Compound, Space group, System, Method, Remark, Result
YRu2AsP, I4mm, -, r2SCAN meta-GGA, -, E_f -0.97 eV/atom
Mg2Zr2Sc, I4/mmm, -, SevenNet-0 (machine-learned potential), doubtful: it relaxed to a cell whose proportions differ from the given one's by over 8%; without LO-TO splitting, highest phonon wavenumber at q = 0 (without LO–TO splitting) 206 cm⁻¹
MnPd2Al4, R-3m, -, r2SCAN+rVV10, doubtful, E_f -0.64 eV/atom
RbFeCl3, Pm-3m, "ε_[001] = -1.5%, uniaxial", DFT (PBEsol), -, density ρ 3.613 g/cm^3; average nearest-neighbor distance ⟨dNN⟩ 2.615 angstrom; smallest first-neighbour distance of rubidium 3.416 angstrom; longest Rb–X distance (X = first-shell neighbor) 3.449 angstrom; mean ε_trans 0.459 %
Na2PtS2, Immm, "under uniaxial strain of +1.6% in the [010] direction, other dimensions fixed", optPBE-vdW, -, direction-averaged hole mass mh (harmonic mean) 1.238 mₑ; energy difference ΔE with respect to the unstrained lattice 1.050 meV per atom; tension-positive uniaxial stress 1.249 GPa
Ni2In-type MnFeGe, P63/mmc, "ε_[1-100] = +2%, uniaxial", r2SCAN meta-GGA, "doubtful: the cells may differ in a second way, such as a distortion that only some of them made, so their differences needn't come from the stated change", smallest first-neighbour distance of manganese 2.610 angstrom
Cr3GeP, Cmcm, -, MS-PBEl, -, calculated energy band gap 0.00 eV
Ga3As2Se, P-3m1, -, SevenNet-l3i5 (machine-learned potential), -, E_f -0.16 eV/atom
Co4Cu5, I4/mmm, -, SevenNet-0 (machine-learned potential), -, modulus of rigidity (Hill average) 47.85 GPa; Young's modulus (Voigt–Reuss–Hill average) 131.7 GPa; elastic modulus C11 251.9 GPa; elastic modulus C12 117.5 GPa; elastic modulus C13 159.9 GPa; elastic modulus C33 224.1 GPa
MnInSi, Pnma, in the MnAlSi lattice, HSE06 hybrid DFT, -, "calculated direct gap Eg,dir 1.751 eV"
Nb6NiAg, Pm-3, -, r2SCAN+rVV10, -, mean density of states in a window of roughly ±0.2 eV centred on EF 1.216 states/eV per atom
TaWMoN3, R3, "+1.5% uniaxial strain along [0001], other dimensions held", DFT (PBEsol), -, mean density of states in a window of roughly ±0.4 eV centred on EF 0.426 states/eV per atom; energy difference ΔE with respect to the unstrained lattice 5.275 meV per atom; tension-positive uniaxial stress 11.80 GPa
BaSrAgBi, F-43m, -, HLE17, -, 50th-percentile optical transition energy 1.091 eV
ordered Pd2Ge0.5Si0.5, P4/mmm, -, r2SCAN meta-GGA, -, density ρ 9.149 g/cm^3; average nearest-neighbor distance ⟨dNN⟩ 2.474 angstrom; lattice parameter a 3.968 angstrom; unit-cell edge length c 6.067 angstrom; mean bond length between the Pd site and its 4 nearest neighbours 2.498 angstrom
CoNi2Ga, P4/mmm, -2% biaxial strain in the (001) plane, DFT (PBEsol), -, atomic volume 10.8 Å^3/atom
ZrOsCoGa, F-43m, -, SCAN, -, mean density of states in a window of roughly ±0.2 eV centred on EF 0.162 states/eV per atom; average vF 1.892 10⁵ m/s